First-principles data

- rearranged form of bare monoclinic HfO2(001), then modified (O replaced by 2 Cl: 2.8 per nm²), recoil ejection of HfCl from the surface, kick along the outward normal to the group HfCl as a whole with ligands that it shared with its neighbours, which has 4 Hf-O, 1 Hf-Cl and 1 Cl-Hf bonds to the surface and whose Hf lies 3.39 Å below the highest atom, 1.06 nm² cell at 0 K, one trajectory after a recoil of 17.78 eV, the departing fragment being the kicked atoms with any ligands that hung on them, less any that have broken away: r²SCAN molecular dynamics (remark: may be off, as the trajectory didn't conserve energy well) rise of the departing fragment at 141.91 fs 3.50 angstrom, rise of the departing fragment at 174.72 fs 4.02 angstrom, rise of the departing fragment at 204.72 fs 4.50 angstrom, rise of the departing fragment at 237.72 fs 5.04 angstrom, rise of the departing fragment at 267.72 fs 5.51 angstrom, rise of the departing fragment at 305.36 fs 6.01 angstrom